{"formula": "Zr3N2", "sg": "R-3c", "xc": "r2SCAN meta-GGA", "lowest Drude plasma frequency in any crystal direction [eV]": 2.68, "intraband plasma frequency maximised over crystal directions [eV]": 3.71, "plasma frequency ω_p along a [eV]": 2.68, "b-axis plasma frequency [eV]": 2.68, "ω_p,c [eV]": 3.71, "Fermi velocity (RMS average) [10⁵ m/s]": 3.76}